First-principles data

LaYGaSi (F-43m, cubic); OFR2; near-Fermi-level density of states (DOS, window half-width ≈ 0.2 eV) 0.646 states/eV per atom; average electron speed at the Fermi level 4.392 10⁵ m/s
Zr6Zn4InSn (I4/mmm, tetragonal); r2SCAN; near-Fermi-level density of states (DOS, window half-width ≈ 0.4 eV) 0.722 states/eV per atom; frequency of the highest optical mode at Γ in the computed cell 235.9 cm^-1; ΔE_mix vs. P4/mmm Zr3Zn2In and P4/mmm Zr3Zn2Sn -10.65 meV per atom
Zr2Au3 (P4/nmm); HSE06 (remark: without LO-TO splitting); highest-frequency Γ mode without LO–TO splitting 220 cm^-1
PRhF6 (R-3, rhombohedral); PBEsol; average volume per atom 13 Å³/atom
ZnAlPS (R3m, rhombohedral), biaxially strained by +2% in the (10-10) plane, cell otherwise fixed; r2SCAN; strain-induced change in total energy 9.491 meV per atom; mean in-plane stress (negative in compression) 3.732 GPa
Mg2Si (Fm-3m, cubic); r2SCAN; min. optical phonon freq. at Γ (imag. as negative) 266.5 cm^-1; lattice thermal conductivity (κxx + κyy + κzz)/3 at room temperature 12.96 W/m-K; average κL at room temperature (isotopically pure) 14.11 W/m-K [experiment: thermal conductivity 7.91 W/(m K)]
TaIrZn (Imm2, orthorhombic); PBEsol; min. optical phonon freq. at Γ (imag. as negative) 98.06 cm^-1; electron-phonon coupling parameter 0.909; electron MFP at room temperature 2.958 nm
AgMgRhH6 (F-43m, cubic); MACE-MPA-0 (machine-learned potential); bulk modulus B 71 GPa